At the r²SCAN+rVV10 level, tetragonal Hf3ZrO8 in I-42m shows a calculated largest eigenvalue gap in the neighborhood of the Fermi level of 5.002 eV and a calculated energy gap between occupied and unoccupied states of 5.002 eV. At the DFT (LDA) level, TlBiS2 in R-3m (under +1.5% of biaxial strain in the (0001) plane) shows a calculated largest eigenvalue gap in the neighborhood of the Fermi level of 0.311 eV and a calculated energy gap between occupied and unoccupied states of 0.311 eV. Experimentally, unstrained TlBiS2 (R-3m) has a band gap of 0.4 eV. At the HSE06@PBE level, rhombohedral Zn2SeTe in R3m shows a calculated largest eigenvalue gap in the neighborhood of the Fermi level of 1.377 eV and a calculated energy gap between occupied and unoccupied states of 1.377 eV. When ZnSe0.5Te0.5 (alloy, F-43m) is measured, the band gap is 2.12 eV. At the DFT-r2SCAN level, the neutral point defect H_i in trigonal MgZn5Se3Te3 in P3m1 (36 atoms/cell) shows a calculated largest eigenvalue gap in the neighborhood of the Fermi level of 0.998 eV and a calculated energy gap between occupied and unoccupied states of 0.000 eV. At the DFT-r2SCAN level, Ge-site Ce (site 5 of 5) in SiGe5N8 in Pm (1/10 substitution) shows a calculated largest eigenvalue gap in the neighborhood of the Fermi level of 1.662 eV and a calculated energy gap between occupied and unoccupied states of 1.662 eV. According to DFT-HSE06, Al4Se3S in P3m1 has a calculated largest eigenvalue gap in the neighborhood of the Fermi level of 1.932 eV and a calculated energy gap between occupied and unoccupied states of 1.932 eV. At the revPBE level, a neutral Zn vacancy (site 4 of 7) in MgZn7O8 in P3m1 (48-atom cell) (remark: doubtful: the moment doesn't fit the electron count, so bands are partly filled on this k-mesh) shows a calculated largest eigenvalue gap in the neighborhood of the Fermi level of 1.159 eV and a calculated energy gap between occupied and unoccupied states of 0.000 eV. According to DFT-PBEsol, triclinic K4Na2Al2As3P in P1 has a calculated largest eigenvalue gap in the neighborhood of the Fermi level of 1.069 eV and a calculated energy gap between occupied and unoccupied states of 1.069 eV. At the DFT-PBE level, the point defect Bi_Si in willemite-II Si3N4 (1 of 12 replaced) shows a calculated largest eigenvalue gap in the neighborhood of the Fermi level of 1.722 eV and a calculated energy gap between occupied and unoccupied states of 0.000 eV. In experiments on undoped Si3N4 (amorphous), the band gap is 5.0 eV (approximate value). According to WC, hexagonal Sc2O2S in P6_3/mmc has a calculated largest eigenvalue gap in the neighborhood of the Fermi level of 1.909 eV and a calculated energy gap between occupied and unoccupied states of 1.909 eV. At the HSE06@PBE level, Ge substituting for Si in 3C-SiC in F-43m (1 in 16) shows a calculated largest eigenvalue gap in the neighborhood of the Fermi level of 2.282 eV and a calculated energy gap between occupied and unoccupied states of 2.282 eV. In experiments on undoped SiC (3C, F-43m), the band gap is 2.4 eV (indirect, low temperature). According to PBE0@PBE, rutile-type ZnF2 has a calculated largest eigenvalue gap in the neighborhood of the Fermi level of 6.973 eV and a calculated energy gap between occupied and unoccupied states of 6.973 eV. Experiment gives it a band gap of 7.0 eV.